Simulation summary

formula & symmetry & case & functional & remark & result \\
\hline
YbBr2 & Pbcn & (010) surface, 8.1 Å film & DFT (PBEsol) & - & surface energy 0.32 J/m2 \\
GaCa$_3$O & Pm-3m & Ge substituting for Ga, 1 in 8 & r2SCAN meta-GGA & doubtful & density of states within about 0.4 eV of the Fermi level 0.484 states/eV per atom \\